Calculated properties

GFN1-xTB (tight binding) run on AlB3N4 [Imm2] (remark: doubtful: it relaxed to a cell whose proportions differ from the given one's by over 8%) finished: hole eff. mass (directional harmonic avg.) = 1.351 m_e
GLLB-SC run on SiO2 (silicon(IV) oxide) [P6_222, hexagonal] finished: electron effective mass = 0.56 m_e [experiment: SiO2 (amorphous): electron mass = 0.5 m_e (film, tunnelling effective mass, thermally grown thin oxide, Fowler-Nordheim tunnelling)]
rev-vdW-DF2 run on WReS4 [P-6m2, hexagonal] finished: V/N = 17.8 Å^3/atom
rVV10 run on GeSb2S2Te2 [R3m, rhombohedral] finished: hole eff. mass (directional harmonic avg.) = 0.514 m_e
PBEsol run on Hf2Ti2VN5 [I4/mmm] finished: V/N = 10.1 Å^3/atom
PBE run on CsAuBr2Cl [Cm, monoclinic], P = 1.5 GPa finished: V/N = 32.5 Å^3/atom
CHGNet 0.3.0 (machine-learned potential) run on ScGaO3 [R3c, rhombohedral], P = 5 GPa finished: V/N = 10.6 Å^3/atom
PBEsol run on NiTaO4 [Cmmm, orthorhombic] finished: DOS near EF (about ±0.2 eV) = 0.395 states/eV per atom, near-EF spin polarization = 10.92 %, largest atomic spin magnetic moment = 0.880 μB
PBE run on Pb6SSe2Te3 [C2, monoclinic], biaxial ε∥ = +0.8%, (100) plane finished: unit cell dimension a = 7.748 Å, lattice constant b = 13.72 Å, c-axis length = 7.860 Å, crystallographic density Dx = 7.674 g cm⁻³, mean nearest-neighbour distance = 3.027 Å, shortest Pb–X distance (X in the first shell) = 2.890 Å
revPBE run on anatase hafnium(IV) oxide [I4_1/amd, tetragonal] finished: calculated bandgap energy = 4.48 eV [experiment: HfO2 (phase not stated): band gap = 5.8 eV (approximate value)]
PBEsol run on FeF2 [P42/mnm] finished: crystallographic density Dx = 4.389 g cm⁻³, mean nearest-neighbour distance = 1.971 Å, unit cell dimension a = 4.638 Å, c-axis length = 3.301 Å, average of the 6 shortest interatomic distances from the Fe site = 2.061 Å [experiment: density = 4.28 g/cm³ (rutile), a = 4.7 Å (tP6)]
r2SCAN run on Al2PAs [P-4m2], on the lattice of Ga2PAs (remark: without LO-TO splitting) finished: highest-frequency Γ mode without LO–TO splitting = 422 1/cm